First-principles data

Formula, Space group, Case, Theory, Remark, Result
gaseous toluene, -, "C atom (bonded to 3 H and C), isolated molecule", RPBE ΔSCF on r2SCAN+rVV10 geometries, -, "C 1s binding energy (referenced to the vacuum level, calibrated to one measured line) 290.60 eV; ΔBE(C 1s) vs. gas-phase CH4 (reference C bonded to 4 H) -0.24 eV"
"aqueous conversion of [LaCl2(H2O)7]⁺ (capped square antiprismatic, singlet) to [LaCl2(H2O)6]⁺ (dodecahedral, singlet)", -, atom balance closed with H2O(liq), PBE0-D3(BJ)/SMD//B3LYP-D4 with no outer waters, not checked against measurements, standard Gibbs free energy change at 25 °C -2.7 kJ mol⁻¹
LaCl3 surface with (10-10) orientation, -, "reaction La(acac)2* + Cl* → La vacancy + LaCl(acac)2(g) at a top La atom (originally bonded to 8 Cl), lateral cell area of 1.96 nm²", r2SCAN+rVV10, not checked against measurements, energy required for desorption of the etch product 4.57 eV
GeSi3, #115, "Hf_Ge center, ordered alloy", r2SCAN with HSE06 band edges, this method missed its lab check, stable dopant charge state q (the only one) 0.00 e
fragmentation of Cu(111)-bound SiH2OC(CF3)(CHC(CF3)(O)) into SiH2 and hexafluoroacetylacetonate (hfac) adsorbates, -, hfac: hexafluoroacetylacetonate, RPBE//rev-vdW-DF2, not checked against measurements, ΔE of reaction with adsorbates at infinite separation 0.73 eV
GaInZnO4, #160, "Ta_Ga center, ordered approximant, net defect charge +2 e", GGA-PBEsol, its small supercell probably lowers the symmetry, Ta–O distance to the 3 nearest O neighbors 1.89 Å; spring constant along the Ta–O axis for each of the 3 nearest O atoms 20.7 eV/Å²; Ta–O distance (4th to 5th nearest O atoms) 1.98 Å; Ta–O stretching force constant for the 4th to 5th nearest O atoms 9.4 eV/Å²
anatase TiO2 with 1 Hf for Ti in 8 formula units, -, "(101) film at -2% biaxial strain, space group Cm, the ideal anatase cell's axes", PBEsol on r2SCAN+rVV10 geometries, this method missed its lab check, electronic dielectric constant along a 6.26; b-axis optical permittivity 6.62; high-frequency relative permittivity parallel to the c axis 5.83
amorphous indium gallium zinc oxide with an atomic ratio of In:Ga:Zn = 4:2:3, -, "Ga atom (bonded to 5 O; 2.77 Å from the defect) at interstitial H (charge +1; as a hydroxyl; nearest metals Zn at 2.5 Å, Zn at 2.5 Å, In at 2.5 Å, Ga at 2.8 Å and Ga at 2.8 Å)", HSE06 on r2SCAN geometries, such values missed their lab check; a learned potential made the glass, gallium-71 quadrupolar coupling C_Q -14.2 MHz
HfO2/SiO2 on Si(001) (model 2), -, "model's 2 Si atoms bonded to two Si, one H and one O in the Si in a stack", PBEsol on HSE06 geometries, atoms' shifts narrowly missed their lab check; one small model of the interface; the frozen core made Si's shifts 12% too large in test molecules, "mean initial-state Si 2p binding energy shift relative to the average in the Si interior 0.34 eV; minimum Si 2p binding-energy shift in the initial-state approximation, referenced to the mean line inside the silicon 0.25 eV; max. initial-state Si 2p BE shift (vs. mean BE in the Si interior) 0.43 eV"
aqueous-phase deprotonation step [Sn(HO2)(OH)3(H2O)2] → [Sn(HO2)(OH)4(H2O)]⁻ + H⁺, -, "ligand, in any protonation state: peroxide", ωB97M-V/SMD//B3LYP-D4 with 12 explicit outer waters plus a DLPNO-CCSD(T) correction found without them, the same calculation in ωB97M-V/SMD missed its lab check; the method's mean absolute error on like measurements is 1.9 log units, acid ionization constant (pK_a) at 25 °C 4.1
the gas-phase reaction ZnHBr → Zn + HBr, -, -, PBE0-D3(BJ), -, "size of the imaginary frequency along the reaction coordinate at the transition state 924 cm-1; Zn-H distance of the breaking bond at the TS 1.594 Å; Zn-Br distance of the breaking bond at the TS 2.554 Å; r‡(Br···H), forming 2.087 Å"
non-crystalline HfO2 with 6.7 surface OH groups per square nanometer, -, "reaction O-[C4H12NSi]* + Hf(OtBu)4 → O-Hf(OtBu)3* + [C4H12NSi]OtBu (Hf(OtBu)4 = tetrakis(tert-butoxo)hafnium) at a full inhibitor layer of bis(dimethylamino)dimethylsilane (bound by SiMe2(NMe2)2 + H* → SiC4H12N* + C2H7N; 1.7 per nm²), 1.19 nm² surface unit cell, gas-phase pressure of 10 Pa", transition-state theory on optB88-vdW//r2SCAN+rVV10, "not checked against measurements; crowded by its periodic images; from a constrained structure, not a true saddle; one patch of a glass that a learned potential made; the separated products may be too high; with estimated vibrations", "log10 of net reaction events per site per second at 150 °C, disregarding competing reactions -17.8; log10 of net reaction events per site per second at 250 °C, disregarding competing reactions -14.7; log10 of net reaction events per site per second at 350 °C, disregarding competing reactions -13.0"
Zn2SiO4 in the amorphous state, -, "reaction Zn-O + H2O → Zn-OH + H-O of one molecule with one Zn-O bond, one representative bond of length 1.9 Å between the attacked Zn (bound to 4 O) and the departing O (bound to 1 Si and 2 Zn, at 113° and 119° to the bond)", r2SCAN on r2SCAN+rVV10 geometries, the same calculation in r2SCAN+rVV10 missed its lab check on reaction energies; a learned potential made the glass; other bonds change too; the search is unsure in glasses with a metal; the attacked bond doesn't fully break; includes a lasting rearrangement of the glass, "energy change on reaction, starting from the free gas and the gas-free glass (negative when favoured) 0.95 eV"
otherwise bare GaAs(110), -, "reaction C2H5* → H* + C2H4(g) (β-hydride elimination; the group's β H atom goes to a surface As atom that is bonded to its site) at two bonded surface atoms (Ga-C2H5 and bare As), 1.35 nm² slab cell", transition-state theory on RPBE//r2SCAN+rVV10, not checked against measurements, "log10 of the rate coefficient for crossing the barrier, in s⁻¹, at 400 °C 1.5; log10 of the rate coefficient for crossing the barrier, in s⁻¹, at 550 °C 3.6; log10 of the rate coefficient for crossing the barrier, in s⁻¹, at 700 °C 5.0"
Ni2YGe2, #139, -, LAK, not checked against measurements, spin-summed Fermi surface area 27.4 Å⁻²; ⟨v_F⟩ 5.45 ×10⁵ m/s; DOS at E_F 0.603 states/(eV atom)
H2O + clean bixbyite Y2O3(111) system, -, "coverage 0.52 per nm², reacted: split into OH (on Y) and H (on O), 1 O-H bond opened", HSE06-D3//r2SCAN+rVV10, other products may be lower, "ΔE_ads, reactive, from the gas phase (exothermic < 0) -2.35 eV"